Computed values

| compound | case | method | remark | result |
|---|---|---|---|---|
| amorphous In-Ga-Zn oxide (In:Ga:Zn = 4:1:1) | 11 O atoms (those within 4 Å of the defect) at an O vacancy (charge +2; the missing O was bonded to 2 In and 1 Ga; nearest metals In at 2.5 Å, Ga at 2.6 Å, In at 2.6 Å, In at 3.2 Å and In at 3.5 Å) | r2SCAN meta-GGA | not checked against measurements; a learned potential made the glass; without the cell's charged background, about 0.2 eV higher per unit of positive charge | mean initial-state O 1s core-level shift (CLS) in binding energy vs. the same atoms without the defect 0.14 eV |
| clean AlN(11-20) | neutral Sb atom on N's site, 1.07 nm² cell | r2SCAN+rVV10 | includes a rearrangement of the surface; its k-points omit Γ, so the gap may be too wide | highest occupied level of the slab (with Sb in the fifth atomic layer, relative to vacuum) -4.80 eV; lowest unoccupied level of the slab (with Sb in the fifth atomic layer, relative to vacuum) -2.10 eV |